Relaxed structures from a DFT study of interstitial H near the interface of nitrided SiO2 on 4H-SiC(11-20)

They can include metastable forms and reference structures, such as a clean host or a free molecule. Learned potentials proposed many of the starting structures, and made any amorphous part.

A periodic cell (C136H9N24O120Si214, charge +1), relaxed in HSE06:
503
Lattice="10.6618 10.0772 0 -10.6618 10.0772 0 0.2082 1.0451 27.3764" pbc="T T T"
Si -8.03 10.246 0.616
Si 2.632 10.245 0.614
C -7.94 12.207 0.583
C 2.722 12.206 0.581
Si 0.949 2.882 0.657
Si -0.71 5.387 0.694
Si -4.464 7.815 0.728
Si 6.199 7.815 0.727
C -4.361 9.689 0.719
C 6.302 9.688 0.718
Si -2.65 10.48 0.743
Si 8.012 10.48 0.74
Si 0.949 12.959 0.655
Si -0.71 15.464 0.695
Si 4.59 5.283 0.8
Si 0.938 7.842 0.787
Si -4.4 12.929 0.803
Si 6.263 12.929 0.802
Si 4.59 15.359 0.797
Si 0.937 17.92 0.788
N -4.452 4.602 0.918
N 0.873 4.642 0.872
N -6.033 7.033 0.928
N 4.63 7.033 0.928
N -0.647 7.134 0.919
N -9.656 9.604 0.872
N 1.006 9.603 0.871
N -2.816 12.226 0.932
N 7.847 12.226 0.932
N -4.452 14.679 0.919
N 0.873 14.719 0.871
N -0.647 17.211 0.919
C 0.038 2.127 2.148
C -1.728 4.667 2.135
C -7.044 9.657 2.141
C 3.619 9.657 2.141
C 0.038 12.204 2.147
C -1.729 14.744 2.136
Si 0.074 0.238 2.185
Si -1.753 2.776 2.189
C 3.58 4.64 2.237
Si -3.498 5.283 2.211
Si 1.817 5.272 2.217
C -3.454 7.17 2.166
C 1.878 7.152 2.233
C 7.208 7.17 2.166
Si -7.014 7.75 2.221
Si -1.68 7.797 2.193
Si 3.649 7.75 2.221
C -1.7 9.699 2.169
C 8.962 9.7 2.167
Si -5.288 10.339 2.213
Si 0.074 10.315 2.184
Si 5.375 10.339 2.212
Si -7.082 12.82 2.216
Si 3.58 12.819 2.214
Si -1.753 12.853 2.189
C 3.58 14.716 2.235
Si 1.817 15.349 2.216
Si -3.498 15.36 2.212
C 1.877 17.229 2.233
Si -1.68 17.874 2.193
C -5.319 12.221 2.263
C 5.343 12.221 2.261
Si 0.916 2.751 3.731
Si -0.841 5.282 3.732
Si -4.362 7.797 3.739
Si 6.3 7.797 3.739
C -4.376 9.689 3.739
C 6.287 9.689 3.738
Si -7.944 10.294 3.718
Si -2.594 10.325 3.741
Si 2.718 10.294 3.717
Si 8.068 10.325 3.74
C -7.972 12.193 3.739
C 2.69 12.193 3.737
Si 0.916 12.828 3.73
Si -0.841 15.359 3.732
C 0.933 4.643 3.76
C -4.378 4.659 3.77
Si 4.494 5.273 3.772
C -6.142 7.174 3.777
C -0.829 7.183 3.76
C 4.52 7.173 3.778
Si 0.958 7.793 3.761
C -9.724 9.686 3.751
C 0.938 9.686 3.751
C -2.601 12.227 3.762
C 8.061 12.227 3.762
Si -4.392 12.843 3.772
Si 6.27 12.843 3.771
C -4.379 14.736 3.771
C 0.933 14.721 3.759
Si 4.494 15.35 3.77
C -0.829 17.26 3.76
Si 0.958 17.87 3.761
Si 0.058 0.239 5.287
C 0.047 2.132 5.283
Si -1.724 2.761 5.294
C 3.602 4.639 5.3
C -1.724 4.651 5.279
Si -3.497 5.283 5.294
Si 1.826 5.273 5.289
C -3.484 7.177 5.282
C 1.844 7.17 5.294
C 7.177 7.177 5.282
Si -7.041 7.796 5.295
Si -1.712 7.8 5.289
Si 3.62 7.796 5.295
C -7.048 9.685 5.271
C -1.717 9.688 5.283
C 3.614 9.685 5.271
C 8.944 9.688 5.283
Si -5.269 10.316 5.276
Si 0.059 10.317 5.287
Si 5.393 10.316 5.275
C -5.283 12.21 5.296
C 0.047 12.21 5.282
C 5.379 12.21 5.295
Si -7.064 12.827 5.28
Si -1.724 12.838 5.294
Si 3.598 12.827 5.278
C -1.724 14.728 5.28
C 3.603 14.717 5.297
Si 1.826 15.35 5.289
Si -3.497 15.361 5.295
C 1.843 17.247 5.294
Si -1.712 17.877 5.289
Si 0.939 2.756 6.817
C -4.388 4.65 6.829
C 0.941 4.645 6.828
Si -0.832 5.281 6.816
Si 4.497 5.277 6.828
C -6.156 7.173 6.832
C -0.823 7.174 6.824
C 4.506 7.172 6.833
Si -4.381 7.799 6.812
Si 0.951 7.797 6.819
Si 6.281 7.8 6.812
C -9.715 9.686 6.83
C -4.385 9.687 6.815
C 0.947 9.686 6.83
C 6.277 9.687 6.815
Si -7.941 10.316 6.814
Si -2.608 10.32 6.817
Si 2.721 10.317 6.813
Si 8.053 10.32 6.817
C -7.948 12.21 6.826
C -2.616 12.214 6.832
C 2.714 12.21 6.824
C 8.046 12.214 6.832
Si -4.392 12.838 6.824
Si 0.939 12.834 6.817
Si 6.269 12.838 6.823
C -4.389 14.726 6.831
C 0.941 14.722 6.826
Si -0.831 15.358 6.816
Si 4.497 15.354 6.825
C -0.824 17.251 6.824
Si 0.951 17.873 6.821
C -3.488 7.175 8.344
C 7.173 7.175 8.346
Si -1.714 7.798 8.349
Si -5.275 10.319 8.344
Si 5.387 10.322 8.344
C 0.051 2.133 8.359
Si -1.726 2.758 8.364
C -1.723 4.647 8.357
C 3.604 4.647 8.369
Si -3.497 5.282 8.355
Si 1.829 5.279 8.354
C 1.842 7.173 8.352
Si -7.046 7.798 8.36
Si 3.615 7.8 8.358
C -7.051 9.689 8.358
C -1.717 9.687 8.357
C 3.611 9.689 8.358
C 8.945 9.687 8.357
Si 0.058 10.318 8.366
C -5.283 12.214 8.356
C 0.05 12.21 8.358
C 5.379 12.214 8.354
Si -7.058 12.834 8.361
Si -1.725 12.835 8.363
Si 3.603 12.837 8.361
C -1.724 14.724 8.357
C 3.606 14.725 8.361
Si -3.496 15.36 8.354
Si 1.831 15.355 8.355
C 1.842 17.25 8.352
Si -1.713 17.875 8.35
Si 0.058 20.394 8.367
Si 0.931 2.753 9.895
C 0.939 4.643 9.894
C -4.388 4.651 9.892
Si -0.839 5.276 9.89
Si 4.502 5.284 9.887
C -6.148 7.178 9.899
C -0.819 7.171 9.883
C 4.513 7.178 9.9
Si -4.373 7.8 9.873
Si 0.955 7.798 9.877
Si 6.29 7.803 9.874
C -9.713 9.685 9.918
C -4.382 9.689 9.875
C 0.949 9.686 9.918
C 6.279 9.689 9.875
Si -7.939 10.313 9.899
Si -2.605 10.319 9.89
Si 2.723 10.32 9.899
Si 8.057 10.319 9.89
C -7.951 12.212 9.911
C -2.62 12.213 9.906
C 2.711 12.213 9.908
C 8.042 12.213 9.905
Si -4.394 12.839 9.881
Si 0.933 12.832 9.894
Si 6.265 12.841 9.882
C -4.39 14.728 9.896
C 0.939 14.72 9.891
Si -0.834 15.353 9.889
Si 4.499 15.358 9.888
C -0.819 17.248 9.882
Si 0.959 17.871 9.882
C 0.041 2.129 11.432
C -1.736 4.64 11.438
C 3.61 4.652 11.444
Si -3.512 5.285 11.425
Si 1.827 5.277 11.411
C -3.479 7.181 11.401
C 1.853 7.179 11.402
C 7.183 7.183 11.404
Si -7.028 7.795 11.438
Si -1.697 7.801 11.409
Si 3.63 7.811 11.428
C -7.048 9.697 11.446
C -1.718 9.692 11.431
C 3.614 9.7 11.447
C 8.943 9.693 11.432
Si -5.26 10.319 11.401
Si 5.401 10.328 11.401
C -5.281 12.223 11.416
C 0.042 12.207 11.431
C 5.381 12.226 11.412
Si -7.065 12.833 11.44
Si -1.74 12.823 11.45
Si 3.592 12.843 11.447
C -1.735 14.718 11.437
C 3.618 14.734 11.424
Si 1.834 15.344 11.417
Si -3.498 15.366 11.418
C 1.854 17.252 11.403
Si -1.69 17.878 11.411
Si -1.745 2.745 11.452
Si 0.057 10.313 11.464
Si 0.057 20.384 11.465
Si -0.831 5.287 12.944
Si 4.527 5.318 12.919
C -0.769 7.172 12.943
Si 0.989 7.807 12.941
C -4.36 9.687 12.936
C 6.298 9.696 12.94
Si -0.813 15.363 12.943
C -0.767 17.25 12.94
Si 0.875 2.711 12.997
C 0.933 4.621 12.961
C -6.104 7.171 13.001
C 4.56 7.179 12.999
Si -4.338 7.791 12.953
Si 6.334 7.808 12.955
Si -7.954 10.324 12.987
Si -2.583 10.297 12.995
Si 2.709 10.342 12.991
Si 8.076 10.301 12.996
C -8.002 12.226 13.026
C -2.641 12.204 13.028
C 2.666 12.222 13.029
C 8.018 12.205 13.029
Si -4.405 12.839 12.959
Si 0.89 12.798 12.996
Si 6.248 12.849 12.963
C -4.389 14.736 13.004
C 0.931 14.701 12.962
C 6.264 14.738 13.001
Si 4.478 15.365 12.98
Si 1.002 17.865 12.955
C 0.953 9.684 13.068
C 0.953 19.758 13.069
N -3.334 7.137 14.249
N 2.012 7.115 14.21
N -5.43 12.2 14.242
N 5.22 12.22 14.236
N 2.019 17.183 14.217
N -0.09 2.007 14.311
N -1.647 9.579 14.331
N 9.016 9.581 14.331
N -0.09 12.081 14.307
N 3.489 14.704 14.293
N -3.33 17.22 14.252
N 3.511 4.638 14.359
Si -3.429 5.383 14.447
Si 1.787 5.416 14.382
Si -1.729 7.82 14.415
Si -5.299 10.428 14.357
Si 5.355 10.464 14.357
Si 1.882 15.45 14.39
Si -3.404 15.469 14.444
Si -1.716 17.898 14.413
Si -1.676 2.766 14.522
C -1.669 4.671 14.532
Si -7.07 7.816 14.463
Si 3.589 7.834 14.454
C -7.007 9.686 14.464
C 3.656 9.688 14.471
Si -7.019 12.845 14.454
Si -1.666 12.845 14.521
Si 3.641 12.955 14.456
C -1.661 14.75 14.533
Si -0.062 10.333 14.558
Si -0.062 20.407 14.557
H 3.954 4.957 15.234
H -7.513 10.028 15.376
H 3.146 10.044 15.375
O -4.312 10.101 15.577
O 6.354 10.131 15.57
O 0.893 5.177 15.719
O -1.033 7.117 15.73
O 0.918 15.242 15.706
O -1.016 17.195 15.723
O -4.204 4.944 15.792
H -2.248 12.354 15.788
H 8.415 12.352 15.793
O -4.229 15.034 15.773
Si -0.719 5.511 15.913
O -6.489 7.331 15.896
O 4.155 7.257 15.87
Si -0.677 15.589 15.901
O -7.509 12.592 15.99
O 3.148 12.605 15.983
O 0.441 9.908 16.076
O 0.442 19.993 16.076
O 4.179 4.648 17.048
O 4.147 14.76 17.105
Si -4.274 10.007 17.16
Si 6.363 10.01 17.152
Si -4.897 15.128 17.223
Si 5.727 15.126 17.211
O -1.136 5.072 17.406
Si -6.037 7.593 17.423
Si 4.602 7.583 17.399
Si -7.317 13.376 17.421
Si 3.325 13.403 17.402
O -1.124 15.161 17.393
O 5.083 9.108 17.547
O -5.536 9.117 17.613
O -2.901 9.338 17.604
O 7.717 9.312 17.61
Si 0.53 9.976 17.714
O -4.264 11.493 17.745
Si 0.525 20.055 17.713
O -4.837 6.561 17.752
O 5.807 6.562 17.758
O 6.37 11.473 17.777
O 0.424 1.451 18.12
O 1.918 3.576 18.077
O 0.399 11.521 18.126
O 1.891 13.653 18.068
O -4.241 14.075 18.231
O 6.398 14.066 18.218
O -8.73 9.414 18.273
O 1.945 9.426 18.271
O 3.387 7.318 18.42
O -6.421 12.599 18.513
O 4.205 12.594 18.501
O 3.414 17.41 18.453
O -0.618 19.255 18.545
O -0.592 9.154 18.556
Si -4.809 12.638 18.708
Si 5.811 12.645 18.707
Si 0.948 2.67 19.018
Si -0.8 5.028 18.987
Si -2.138 9.283 19.019
Si 8.5 9.294 19.016
Si 0.933 12.749 19.01
Si -0.796 15.111 18.976
O 0.427 6.036 19.318
Si -7.928 8.494 19.345
Si 2.736 8.487 19.333
O 0.431 16.114 19.32
O -0.347 3.54 19.414
O -0.365 13.618 19.407
O -2.769 8.021 19.798
O -2.771 18.112 19.817
O -2.052 5.493 19.905
O 8.243 10.606 19.936
O -2.054 15.585 19.885
O 3.964 9.25 20.046
O -2.395 10.586 19.952
O -6.729 9.297 20.063
O -4.331 12.413 20.208
O 6.293 12.422 20.212
O -8.857 12.268 20.292
O 1.778 12.269 20.292
O 1.785 7.887 20.494
O 1.783 17.966 20.505
Si 0.653 6.775 20.747
Si -2.234 6.863 20.775
Si 0.657 16.848 20.75
Si -2.231 16.942 20.774
Si -3.452 11.283 20.97
Si 7.188 11.299 20.959
O -0.765 7.396 21.23
O -0.762 17.466 21.235
O -4.529 10.16 21.44
O 6.128 10.162 21.441
Si -6.109 9.78 21.47
Si 4.553 9.763 21.459
O -6.925 11.12 21.814
O 3.713 11.092 21.78
Si -8.312 11.922 21.761
Si 2.337 11.912 21.75
O 1.022 5.701 21.902
O 1.027 15.773 21.903
O -3.201 6.627 22.033
O -3.2 16.692 22.03
O -2.616 12.046 22.126
O 8.035 12.056 22.113
O -6.354 8.599 22.541
O 4.31 8.59 22.539
O -9.482 11.058 22.481
O 1.169 11.055 22.483
O -7.994 13.242 22.642
O 2.679 13.222 22.64
O -0.988 4.114 22.662
O -0.986 14.191 22.662
O -3.663 14.299 22.95
O 6.996 14.308 22.948
Si -2.35 3.282 23.045
Si -2.343 13.356 23.051
Si 0.175 5.152 23.175
Si 0.181 15.224 23.175
Si -3.825 5.807 23.299
Si -3.822 15.877 23.298
O -5.358 6.323 23.557
O 5.306 6.315 23.558
Si -5.726 7.896 23.849
Si 4.938 7.89 23.848
O -0.481 6.362 23.988
O -0.472 16.434 23.994
O -4.274 8.54 24.074
O 6.391 8.532 24.073
Si 1.02 10.848 24.08
Si -9.643 10.853 24.078
Si 2.324 3.396 24.205
O 1.209 4.543 24.243
Si 2.331 13.462 24.201
O 1.216 14.609 24.238
O 10.132 10.737 24.444
O -8.765 9.596 24.539
O 1.899 9.59 24.537
O -0.528 10.732 24.453
O -2.091 12.86 24.575
O 8.561 12.858 24.568
O -2.97 5.993 24.67
O -2.964 16.064 24.667
O -9.012 12.143 24.823
O 1.656 12.135 24.825
O -3.101 10.521 25.033
O 7.56 10.517 25.028
Si -1.564 6.663 25.127
O -6.665 8.237 25.133
O 3.999 8.232 25.133
O -1.779 8.26 25.061
O -7.063 13.827 25.112
O 3.604 13.822 25.109
Si -1.56 16.736 25.127
O -1.777 18.333 25.059
Si -3.232 8.935 25.214
Si 7.431 8.93 25.212
Si -1.772 11.413 25.207
Si 8.886 11.413 25.201
Si -7.82 9.181 25.78
Si 2.843 9.177 25.779
O -1.123 6.131 26.592
O -3.755 8.404 26.639
O 6.909 8.403 26.639
O -7.278 10.494 26.629
O 3.385 10.49 26.629
Si -6.619 14.071 26.641
Si 4.045 14.07 26.639
O -1.124 16.207 26.593
H 0.418 3.618 26.797
O 1.887 8.373 26.808
O -1.501 11.407 26.793
O 9.158 11.408 26.787
H 0.418 13.695 26.795
O 1.886 18.453 26.808
O 4.114 5.619 26.87
O -5.07 13.551 26.853
O 5.594 13.55 26.852
O 4.115 15.694 26.867
H -4.691 11.08 27.205
H 5.971 11.079 27.204

A periodic cell (C136H9N24O120Si214, net moment 1 μB), relaxed in HSE06:
503
Lattice="10.6618 10.0772 0 -10.6618 10.0772 0 0.2082 1.0451 27.3764" pbc="T T T"
Si -8.03 10.243 0.616
Si 2.631 10.248 0.617
C -7.94 12.205 0.582
C 2.721 12.208 0.583
Si 0.948 2.881 0.659
Si -0.714 5.387 0.722
Si -4.469 7.818 0.735
Si 6.198 7.817 0.729
C -4.36 9.691 0.723
C 6.301 9.691 0.719
Si -2.649 10.481 0.744
Si 8.012 10.484 0.741
Si 0.948 12.959 0.658
Si -0.711 15.465 0.695
Si 4.59 5.281 0.797
Si 0.939 7.842 0.79
Si -4.397 12.928 0.807
Si 6.261 12.931 0.804
Si 4.589 15.361 0.802
Si 0.938 17.918 0.79
N -4.452 4.604 0.921
N 0.871 4.642 0.874
N -6.036 7.034 0.933
N 4.63 7.032 0.925
N -0.645 7.136 0.926
N -9.657 9.602 0.871
N 1.006 9.604 0.872
N -2.814 12.227 0.933
N 7.845 12.23 0.933
N -4.451 14.679 0.917
N 0.873 14.72 0.871
N -0.647 17.212 0.919
C 0.038 2.126 2.149
C -7.044 9.656 2.141
C 3.619 9.656 2.14
C 0.038 12.204 2.147
C -1.729 14.744 2.135
Si 0.074 0.237 2.186
Si -1.754 2.776 2.195
C 3.58 4.638 2.233
C -1.73 4.666 2.151
Si -3.499 5.283 2.217
Si 1.818 5.271 2.219
C -3.454 7.17 2.167
C 1.879 7.151 2.233
C 7.208 7.17 2.165
Si -7.015 7.75 2.226
Si 3.649 7.749 2.221
Si -1.68 7.799 2.198
C -1.7 9.7 2.169
C 8.962 9.7 2.166
Si -5.288 10.34 2.217
Si 0.075 10.314 2.187
Si 5.374 10.34 2.215
Si -7.083 12.819 2.217
Si 3.579 12.82 2.217
Si -1.752 12.853 2.192
C 3.579 14.716 2.237
Si 1.816 15.348 2.218
Si -3.498 15.36 2.212
C 1.877 17.228 2.235
Si -1.68 17.875 2.194
C -5.319 12.221 2.264
C 5.342 12.221 2.262
Si 0.916 2.75 3.733
Si -0.841 5.281 3.741
Si -4.363 7.796 3.743
Si 6.3 7.796 3.74
C -4.376 9.689 3.74
C 6.286 9.688 3.737
Si -7.945 10.293 3.72
Si -2.594 10.324 3.743
Si 2.718 10.293 3.719
Si 8.067 10.323 3.741
C -7.972 12.192 3.737
C 2.689 12.192 3.737
Si 0.915 12.827 3.732
Si -0.841 15.359 3.733
C 0.933 4.643 3.76
C -4.38 4.659 3.771
Si 4.494 5.272 3.771
C -6.142 7.173 3.779
C -0.829 7.182 3.762
C 4.52 7.172 3.776
Si 0.959 7.792 3.763
C -9.724 9.684 3.751
C 0.938 9.684 3.751
C -2.601 12.226 3.761
C 8.06 12.225 3.762
Si -4.392 12.843 3.775
Si 6.269 12.842 3.774
C -4.378 14.736 3.769
C 0.932 14.719 3.758
Si 4.493 15.349 3.773
C -0.83 17.259 3.759
Si 0.957 17.869 3.764
Si 0.058 0.237 5.289
C 0.047 2.131 5.282
Si -1.725 2.759 5.296
C -1.725 4.648 5.28
C 3.603 4.638 5.295
Si -3.498 5.281 5.297
Si 1.828 5.271 5.291
C -3.484 7.175 5.282
C 1.844 7.168 5.292
C 7.178 7.175 5.28
Si -7.042 7.795 5.298
Si -1.712 7.799 5.292
Si 3.621 7.794 5.295
C -7.049 9.684 5.27
C -1.718 9.687 5.282
C 3.614 9.683 5.269
C 8.944 9.686 5.281
Si -5.27 10.314 5.279
Si 0.058 10.315 5.289
Si 5.392 10.314 5.277
C -5.284 12.209 5.295
C 0.047 12.208 5.281
C 5.377 12.208 5.294
Si -7.064 12.825 5.28
Si -1.725 12.837 5.296
Si 3.597 12.825 5.281
C -1.724 14.726 5.277
C 3.601 14.715 5.296
Si 1.826 15.348 5.29
Si -3.497 15.359 5.295
C 1.843 17.245 5.293
Si -1.712 17.875 5.29
Si 0.939 2.754 6.819
C -4.39 4.647 6.827
C 0.941 4.643 6.824
Si -0.831 5.278 6.816
Si 4.497 5.274 6.826
C -6.156 7.17 6.832
C -0.823 7.172 6.822
C 4.506 7.17 6.829
Si -4.381 7.797 6.815
Si 0.952 7.794 6.822
Si 6.281 7.797 6.813
C -9.715 9.683 6.828
C -4.385 9.685 6.815
C 0.947 9.683 6.828
C 6.277 9.684 6.813
Si -7.941 10.314 6.816
Si -2.609 10.318 6.819
Si 2.721 10.314 6.815
Si 8.053 10.317 6.818
C -7.948 12.207 6.822
C -2.617 12.212 6.83
C 2.713 12.207 6.822
C 8.044 12.211 6.829
Si -4.393 12.836 6.825
Si 0.938 12.831 6.818
Si 6.268 12.835 6.824
C -4.388 14.724 6.827
C 0.94 14.719 6.824
Si -0.832 15.355 6.816
Si 4.496 15.351 6.827
C -0.823 17.248 6.821
Si 0.951 17.871 6.822
C -1.724 4.643 8.347
C -3.488 7.172 8.344
C 1.843 7.169 8.348
C 7.174 7.171 8.342
Si -5.275 10.317 8.348
Si 5.386 10.317 8.345
C 1.842 17.246 8.35
C 0.05 2.129 8.355
Si -1.727 2.755 8.362
C 3.607 4.644 8.357
Si -3.497 5.279 8.355
Si 1.832 5.275 8.355
Si -7.046 7.796 8.363
Si -1.714 7.795 8.351
Si 3.616 7.796 8.361
C -7.052 9.685 8.356
C -1.718 9.684 8.354
C 3.61 9.685 8.355
C 8.945 9.683 8.353
Si 0.057 10.314 8.368
C -5.284 12.211 8.353
C 0.049 12.206 8.355
C 5.377 12.21 8.351
Si -7.059 12.833 8.362
Si -1.726 12.832 8.364
Si 3.602 12.833 8.362
C -1.724 14.72 8.353
C 3.604 14.721 8.358
Si -3.497 15.356 8.355
Si 1.83 15.352 8.355
Si -1.713 17.871 8.35
Si 0.058 20.391 8.368
Si 0.932 2.75 9.895
C -4.39 4.648 9.887
C 0.94 4.639 9.887
Si -0.837 5.271 9.881
Si 4.501 5.278 9.886
C -6.149 7.175 9.898
C -0.818 7.167 9.876
C 4.514 7.174 9.896
Si -4.373 7.798 9.877
Si 0.958 7.791 9.88
Si 6.289 7.797 9.874
C -9.713 9.681 9.915
C -4.382 9.685 9.874
C 0.948 9.681 9.915
C 6.279 9.684 9.871
Si -7.938 10.313 9.901
Si -2.606 10.316 9.891
Si 2.722 10.313 9.9
Si 8.056 10.314 9.888
C -7.951 12.208 9.906
C -2.62 12.209 9.902
C 2.709 12.208 9.905
C 8.04 12.207 9.898
Si -4.396 12.837 9.883
Si 0.931 12.827 9.894
Si 6.264 12.837 9.881
C -4.388 14.725 9.889
C 0.936 14.716 9.886
Si -0.838 15.348 9.889
Si 4.498 15.355 9.887
C -0.818 17.242 9.877
Si 0.958 17.868 9.882
C 0.041 2.124 11.427
Si -1.744 2.741 11.446
C -1.736 4.636 11.412
C 3.622 4.653 11.418
Si -3.511 5.282 11.422
Si 1.837 5.263 11.414
C -3.48 7.179 11.402
C 1.856 7.17 11.397
C 7.182 7.177 11.399
Si -7.027 7.796 11.44
Si -1.694 7.795 11.407
Si 3.634 7.796 11.437
C -7.047 9.693 11.444
C -1.719 9.688 11.427
C 3.613 9.692 11.442
C 8.944 9.682 11.423
Si -5.261 10.32 11.405
Si 5.398 10.32 11.4
C -5.281 12.221 11.411
C 0.041 12.202 11.428
C 5.376 12.22 11.406
Si -7.069 12.838 11.445
Si -1.742 12.82 11.45
Si 3.589 12.839 11.445
C -1.737 14.714 11.432
C 3.61 14.731 11.417
Si 1.829 15.341 11.413
Si -3.508 15.359 11.423
C 1.854 17.247 11.4
Si -1.693 17.869 11.408
Si 0.057 10.306 11.465
Si 0.057 20.381 11.465
Si -0.804 5.283 12.927
C -0.763 7.166 12.929
Si 1.001 7.79 12.944
C -4.362 9.691 12.942
C 6.293 9.683 12.936
Si -0.818 15.357 12.941
C -0.767 17.242 12.935
Si 0.888 2.714 12.994
C 0.938 4.619 12.961
Si 4.489 5.285 12.972
C -6.103 7.171 13.005
C 4.557 7.167 13.002
Si -4.334 7.796 12.96
Si 6.322 7.791 12.954
Si -7.952 10.334 12.989
Si -2.585 10.297 12.993
Si 2.709 10.337 12.987
Si 8.07 10.282 12.984
C -7.996 12.218 13.024
C -2.642 12.202 13.023
C 2.665 12.22 13.026
C 8.006 12.176 13.006
Si -4.41 12.843 12.962
Si 0.889 12.795 12.993
Si 6.245 12.845 12.956
C -4.391 14.734 12.998
C 0.928 14.698 12.958
C 6.243 14.737 12.986
Si 4.469 15.365 12.973
Si 1.001 17.861 12.951
C 0.955 9.677 13.065
C 0.955 19.747 13.062
N 2.017 7.112 14.209
N -5.437 12.214 14.237
N 5.22 12.217 14.232
N -3.332 17.212 14.246
N 2.018 17.179 14.214
N -0.091 1.986 14.295
C -1.795 4.564 14.307
N 3.504 4.622 14.28
N -3.324 7.139 14.254
N -1.643 9.578 14.321
N 9.012 9.57 14.321
N -0.089 12.08 14.303
N 3.486 14.702 14.289
Si -3.444 5.385 14.433
Si 1.902 5.371 14.373
Si -1.71 7.811 14.398
Si -5.309 10.453 14.36
Si 5.351 10.458 14.351
Si -7.015 12.949 14.447
Si 1.88 15.447 14.386
Si -3.419 15.458 14.444
Si -1.722 17.888 14.407
Si -1.678 2.725 14.503
Si -7.073 7.821 14.466
Si 3.591 7.826 14.46
C -7.008 9.687 14.465
C 3.655 9.689 14.461
Si -1.669 12.841 14.515
Si 3.643 12.953 14.453
C -1.664 14.744 14.529
Si -0.062 20.396 14.545
Si -0.06 10.331 14.552
H -7.517 10.043 15.369
H 3.146 10.045 15.366
O -4.318 10.116 15.583
O 6.347 10.13 15.57
O 0.987 5.183 15.713
O -0.971 7.183 15.701
O 0.916 15.237 15.702
O -1.019 17.188 15.719
O -4.195 4.952 15.791
H -2.245 12.347 15.783
H 8.421 12.338 15.787
O -4.209 15.032 15.787
O -6.505 7.334 15.907
O 4.141 7.335 15.907
Si -0.681 15.582 15.894
O -7.513 12.611 15.977
O 3.159 12.616 15.989
O 0.454 9.925 16.08
O 0.434 19.976 16.068
Si 0.055 6.247 16.549
O 4.144 4.692 17.107
O 4.169 14.775 17.109
Si -4.282 10.019 17.165
Si 6.382 10.033 17.152
Si -4.939 15.144 17.204
Si 5.749 15.149 17.21
H 0.942 7.145 17.278
Si -6.036 7.605 17.425
Si 4.616 7.616 17.422
Si -7.329 13.405 17.394
Si 3.351 13.418 17.402
O -1.111 15.156 17.394
O -0.882 5.357 17.546
O -5.55 9.134 17.615
O 5.118 9.139 17.596
O -2.924 9.322 17.627
O 7.747 9.345 17.601
O -4.823 6.586 17.747
O 5.814 6.58 17.748
Si 0.546 10.009 17.715
Si 0.528 20.04 17.701
O -4.25 11.496 17.766
O 6.41 11.507 17.758
O 0.426 1.431 18.122
O 1.903 3.575 18.077
O 0.415 11.557 18.117
O 1.923 13.676 18.083
O -4.263 14.091 18.217
O 6.424 14.1 18.228
O -8.725 9.396 18.255
O 1.953 9.471 18.309
O 3.42 7.372 18.48
O -6.438 12.591 18.483
O 4.238 12.608 18.497
O 3.438 17.413 18.483
O -0.59 9.198 18.552
O -0.603 19.239 18.553
Si -4.833 12.659 18.691
Si 5.845 12.669 18.696
Si 0.946 2.658 19.007
Si -2.133 9.31 19.026
Si 8.514 9.301 19.012
Si 0.958 12.771 19.013
Si -0.787 15.123 18.974
Si -0.693 5.06 19.12
Si -7.924 8.504 19.347
O 0.434 16.136 19.318
O -0.364 3.51 19.409
Si 2.766 8.549 19.371
O -0.336 13.64 19.425
O 0.588 5.939 19.58
O -2.694 8.042 19.846
O -2.774 18.122 19.808
O -2.406 10.618 19.949
O 8.266 10.608 19.945
O -2.045 15.593 19.887
O -1.963 5.522 20.013
O -6.749 9.339 20.071
O 3.988 9.345 20.063
O -4.357 12.439 20.202
O 6.325 12.44 20.203
O -8.867 12.265 20.295
O 1.802 12.271 20.292
O 1.786 17.982 20.512
O 1.837 7.967 20.566
Si 0.655 16.867 20.748
Si -2.155 6.908 20.845
Si -2.231 16.954 20.765
Si 0.756 6.828 20.911
Si -3.47 11.317 20.956
Si 7.226 11.33 20.96
O -0.765 17.484 21.233
O -0.692 7.44 21.318
O -4.538 10.187 21.439
Si -6.119 9.812 21.475
Si 4.582 9.822 21.482
O 6.159 10.216 21.482
O -6.931 11.15 21.846
O 3.738 11.142 21.835
Si -8.33 11.934 21.767
Si 2.346 11.935 21.76
O 1.022 15.791 21.905
O -3.198 16.708 22.025
O 1.147 5.832 22.123
O -3.145 6.689 22.09
O -2.63 12.071 22.119
O 8.093 12.106 22.091
O -6.356 8.62 22.54
O 4.327 8.627 22.539
O -9.488 11.051 22.487
O 1.177 11.069 22.483
O 2.654 13.259 22.643
O 2.612 3.185 22.655
O -0.919 4.16 22.691
O -0.991 14.208 22.668
O 7.053 14.348 22.94
Si -2.293 3.32 23.038
Si -2.35 13.373 23.049
O -3.668 14.319 22.956
Si 0.175 15.244 23.176
Si 0.221 5.186 23.286
Si -3.802 5.838 23.314
Si -3.823 15.899 23.294
O -5.347 6.338 23.54
O 5.305 6.339 23.551
Si -5.724 7.908 23.839
Si 4.941 7.913 23.844
O -0.479 16.456 23.991
O -0.479 6.371 24.088
O 6.395 8.55 24.077
O -4.276 8.559 24.073
Si -9.64 10.836 24.081
Si 1.014 10.863 24.078
Si 2.323 3.379 24.236
Si 2.316 13.483 24.208
O 1.203 14.633 24.25
O 1.21 4.522 24.363
O -0.536 10.745 24.443
O -8.772 9.572 24.54
O 1.89 9.605 24.542
O 10.134 10.734 24.451
O -2.097 12.872 24.573
O 8.593 12.875 24.56
O -2.993 6.013 24.713
O -2.969 16.088 24.666
O -8.993 12.111 24.838
O 1.643 12.153 24.826
O -3.11 10.539 25.036
O 7.563 10.537 25.026
O -6.664 8.232 25.13
O 3.995 8.247 25.127
O -1.791 8.277 25.095
O -7.038 13.798 25.111
O 3.595 13.832 25.113
Si -1.563 16.753 25.128
O -1.774 18.351 25.068
Si -1.593 6.679 25.186
Si 7.434 8.95 25.215
Si -3.246 8.953 25.221
Si -1.777 11.425 25.205
Si 8.893 11.427 25.2
Si -7.821 9.171 25.781
Si 2.839 9.187 25.778
O -1.17 6.13 26.643
O -3.78 8.414 26.638
O 6.909 8.416 26.638
O -7.278 10.486 26.629
O 3.383 10.499 26.627
Si -6.611 14.064 26.643
Si 4.042 14.074 26.642
O -1.126 16.214 26.591
H 0.413 3.615 26.803
O 1.887 8.379 26.807
O -1.502 11.412 26.79
O 9.158 11.419 26.787
H 0.417 13.696 26.797
O 1.888 18.446 26.812
O 4.118 5.613 26.865
O -5.062 13.546 26.857
O 5.592 13.554 26.852
O 4.115 15.698 26.871
H -4.691 11.08 27.209
H 5.97 11.081 27.205
